Simulation summary

[DFT (LDA)] MnMoWNb (space group Imm2): calculated energy band gap = 0.00 eV
[rVV10] BiSbSeTe2 (space group P2/m), +1.5% uniaxial strain along [010]: calculated energy band gap = 0.00 eV
[DFT-HSE06] ScCsS2 (space group P6_3/mmc), -1.5% strain applied along the [1-100] axis: calculated energy band gap = 2.58 eV
[DFT-HSE06] YCuS2 (space group Pnma): calculated energy band gap = 1.94 eV
[DFT-HSE06] In3Ga2As5 (space group R3m): calculated energy band gap = 0.36 eV
[DD-PBE0] Au2AgK3Cl6 (space group C2/m): calculated energy band gap = 7.29 eV
[DFT-r2SCAN] Pb5CuY (space group P4/mmm): calculated energy band gap = 0.00 eV
[AM05] ordered Cs0.5Na0.5S (space group Imm2): calculated energy band gap = 1.77 eV
[MS-B86bl] Au2SiSb (space group R-3m): calculated energy band gap = 0.00 eV
[DFT-HSE06] Sc3Na2KSe6 (space group Cm): calculated energy band gap = 2.30 eV
[DFT-PBEsol] CuMg4Si (space group I422): calculated energy band gap = 0.00 eV
[DFT-PBEsol] PtCoNbSi2 (space group I-4m2): calculated energy band gap = 0.00 eV
[HSEsol] Zn3Au2CuPd6 (space group Cmmm), under 20 GPa: calculated energy band gap = 0.00 eV
[LMBJ] AlSiP (space group P3m1), (0001) biaxial strain, ε = -3%: calculated energy band gap = 1.37 eV
[DFT-r2SCAN] ZnNi4Yb (space group F-43m), at the lattice parameters of YbNi4Au (remark: 4f levels left out): calculated energy band gap = 0.00 eV
[HISS] SnMgPb2Se4 (space group P2/m), +2.25% strain along the [010] axis, no transverse cell relaxation: calculated energy band gap = 0.32 eV
[DFT-PBEsol] Sc2AsTe (space group P6_3/mmc), (0001) biaxial strain, ε = -1%: calculated energy band gap = 0.00 eV
[HISS] ZnCaBr2 (space group R-3m): calculated energy band gap = 3.03 eV
[DFT-HSE06] ordered InAs0.25Sb0.75 (space group P3m1): calculated energy band gap = 0.00 eV
[DD-r2SCANH] ZnHgCa2Se4 (space group R3m), at the lattice parameters of Ca2HgZnS4: calculated energy band gap = 2.22 eV
[SCAN+rVV10] TiNH (space group F-43m), at the lattice parameters of ZrNH: calculated energy band gap = 0.68 eV
[HSEsol] Cu5Pd3 (space group Cmmm), +2.4% strain applied along the [001] axis (remark: doubtful: it relaxed to a cell whose proportions differ from the given one's by over 8%): calculated energy band gap = 0.00 eV
[DFT-HSE06] Zn2Cd3Se2Te3 (space group Imm2), (010)-plane biaxial strain: +2%, cell clamped out of plane: calculated energy band gap = 1.32 eV
[DFT-PBEsol] YLaSb2B2N2 (space group P4mm): calculated energy band gap = 0.00 eV